Computed values

Crystal  Symmetry  System  Theory  Remark  Result
rhombohedral Ag$_4$GeP$_{10}$  R3m  -  r2SCAN  -  Ag-projected mean phonon frequency 96 cm^-1; Ge-projected mean phonon frequency 123 cm^-1; P-projected mean phonon frequency 309 cm^-1
monoclinic Ag$_2$NbF$_8$  C2/m  -  r²SCAN+rVV10  has imaginary modes; without LO-TO splitting  highest phonon wavenumber at q = 0 (without LO–TO splitting) 677 cm^-1
MgHg2S3  Cmc21  -  r²SCAN+rVV10  without LO-TO splitting  highest phonon wavenumber at q = 0 (without LO–TO splitting) 357 cm^-1
tetragonal Zr$_2$TiPd$_4$Sb$_4$  I$\bar{4}$2m  -  r2SCAN  signs depend on the cell's orientation  e$_{14}$ -0.01 C m⁻²; e$_{36}$ 0.02 C m⁻²
tetragonal PtAlTaO$_6$  P4$_2$nm  -  r2SCAN  -  peak electromechanical coupling k² of the shear thickness mode 0.8 %; maximum clamped-film piezoelectric constant e$_{31}$,f 0.50 C m⁻²; maximum energy harvesting figure of merit 1.8 GPa
orthorhombic K$_2$Se$_3$ (potassium triselenide)  Cmc2$_1$  absolute temperature 300 K  r²SCAN+rVV10  -  single-grain lattice thermal conductivity κ$_l$ (a axis, 100 nm grain) 0.79 W/m-K; intragrain lattice thermal conductivity along b for a grain size of 100 nm 0.58 W/m-K; lattice thermal conductivity κ$_L$ of an individual 100 nm crystallite along the c axis 0.62 W/m-K
CsAuPSeS2  C2/m  -  r²SCAN+rVV10  -  highest lattice vibrational frequency 545 cm^-1; highest LO phonon frequency at Γ 541 cm^-1; mean vibrational frequency 197 cm^-1; first-moment Debye temperature 379 K; maximum phonon gap 96 cm^-1; phonon zero-point energy E$_{ZP}$ 36.7 meV per atom
CuHg2AlS4  I-4  -  r2SCAN  -  band center of the strongest IR absorption 412 cm^-1; I$_{IR}$ of the strongest band 1104 km/mol; sum of IR intensities 2862 km/mol; maximum polar-mode LO frequency ω$_{LO}$ 448 cm^-1
AlCr3VTe8  R3m  -  r²SCAN+rVV10  -  Al–Te nearest-neighbor distance 2.61 Å; V–Te nearest-neighbor distance 2.67 Å; Cr–Te nearest-neighbor distance 2.69 Å
rhombohedral Hf$_2$ZrN$_2$  R$\bar{3}$m  -  PBEsol + SOC  -  dimensionless electron–phonon coupling (EPC) strength λ 0.35; proportion of the total e-ph coupling strength λ carried by the three lowest-lying branches 26 %; critical temperature for superconductivity 0.13 K; T$_c$^aniso 0.13 K; T$_c$^McMillan 0.16 K; Allen-Dynes superconducting critical temperature 0.16 K
triclinic Sc$_2$SiO$_4$(CO$_3$)  P$\bar{1}$  -  HSE06  -  ε$_∞$ 3.50; n 1.87; birefringence magnitude 0.095; normal-incidence reflectance below the band gap 0.092; α$_e$ 12.0 Å³ per formula unit
triclinic CuNbO$_3$F  P$\bar{1}$  absolute temperature 600 K  r2SCAN  -  cutoff frequency for 50% of the phonon heat transport in 100 nm grains 87 cm^-1; cutoff frequency for 90% of the phonon heat transport in 100 nm grains 364 cm^-1